When As1 Bi1 Ca1 Mg2 (P3m1) is calculated with PET-OMAD-S (machine-learned potential), the polycrystalline shear modulus in the Voigt-Reuss-Hill approximation is 26.63 GPa, the isotropic Young's modulus in the Voigt–Reuss–Hill (VRH) scheme is 65.92 GPa, the stiffness matrix element C11 is 79.53 GPa, the stiffness matrix element C12 is 30.80 GPa, the stiffness matrix element C13 is 24.47 GPa and the stiffness matrix element C33 is 62.60 GPa.
When Ga1 Pd2 Y1 (Fm-3m) is calculated with HSE, the lowest zone-centre optic mode frequency (negative when imaginary) is 68.82 cm^-1.
We ran GGA-PBEsol on Co1 Mn2 Ni3 (P2/m) (on the lattice of CoNi3Al2) and found that its net spin moment is 1.74 μB/atom.
We ran GGA-PBEsol on Bi1 I1 Mg1 S2 (C2/m) and found that its enthalpy of formation is -0.89 eV per atom.
When NbSn3S8 (P-3m1) is calculated with r2SCAN+D3(BJ), the lowest zone-centre optic mode frequency (negative when imaginary) is -73.65 cm^-1.
We ran GGA-PBEsol on Ba2SnO4 (dibarium stannate) (Pbam) and found that its lowest zone-centre optic mode frequency (negative when imaginary) is 65.06 cm^-1, its direction-averaged optical dielectric constant is 4.447, its Tr(κ_L)/3 at 300 K is 5.010 W/(m·K), its mean κ_lat of the monoisotopic crystal at T = 300 K is 5.029 W/(m·K) and its orientationally averaged refractive index in the long-wavelength limit is 2.109.
We ran rev-vdW-DF2 on Al5 As3 N2 (Imm2) and found that its D(E) averaged from about 0.2 eV below to about 0.2 eV above E_F is 0.051 states/eV per atom.
We ran PET-OMAD-S (machine-learned potential) on Cu2 La1 Sc1 (Fm-3m) and found that its enthalpy of formation is -0.10 eV per atom.
We ran MACE-MPA-0 (machine-learned potential) on Cu1 In2 Zr1 (P4/mmm) and found that its volume per atom is 19.8 Å3/atom.
We ran GGA-PBEsol on Ag1 Ga3 Sr2 (P-6m2) and found that its B_0 is 40 GPa.
We ran PBEsol+DMFT on pyrite-type palladium diselenide and found that its maximum long-time d-shell magnetic moment in the paramagnetic phase is 0.073 μ_B, its largest instantaneous d-shell moment m_inst is 0.895 μ_B and its mass enhancement m*/m is 1.085.
When Al1 As2 In2 N1 (I-4m2) (-0.5% biaxial strain in the (001) plane) is calculated with MS1, the volume per atom is 21.9 Å3/atom.
We ran GGA-PBEsol on Lu2Si2O7 (lutetium disilicate) (C2/m) (+1.5% biaxial strain in the (100) plane) and found that its ΔE vs. the undeformed cell is 3.658 meV per atom and its average of the two in-plane principal stresses (tension taken as positive) is 3.126 GPa.
When LaSc2In (P4/mmm) (on the lattice of LaY2In) is calculated with MACE-MPA-0 (machine-learned potential) (remark: without LO-TO splitting), the ω_max(Γ) is 141 cm^-1.
We ran MACE-MPA-0 (machine-learned potential) on Ag2 Ba1 Ca3 Ir2 N2 (Fmmm) and found that its enthalpy of formation is -0.46 eV per atom.
When Ag2 Pd1 Pt5 (P2/m) is calculated with PET-OMAD-S (machine-learned potential), the polycrystalline transverse sound velocity is 1.800 km s⁻¹ and the θ_D from elastic constants is 243.9 K.